Task: estimate the SevenNet-l3i5 (machine-learned potential) result for Ni6AgSb in P-6m2, No. 187.
Answer: lowest Γ-point phonon frequency excluding acoustic modes (imaginary reported as negative) 89.36 1/cm

Q: What does GGA-PBEsol give for Na2TlPS4 in I-42m, No. 121?
A: The volume per atom is 24.2 A^3/atom.

Task: estimate the vdW-DF2 result for LaAgOSe in P4/nmm, No. 129 (-2% [001] uniaxial strain) (remark: doubtful: the cell isn't fully relaxed; without LO-TO splitting).
Answer: ω_max(Γ) 400 1/cm

Q: What does PET-MAD-S 1.6+D3(BJ) (machine-learned potential) give for In3Al2P5 in Imm2?
A: The lowest Γ-point phonon frequency excluding acoustic modes (imaginary reported as negative) is 59.26 1/cm, the average κL at 300 K is 23.34 W/m-K and the average κL at 300 K (isotopically pure) is 23.39 W/m-K.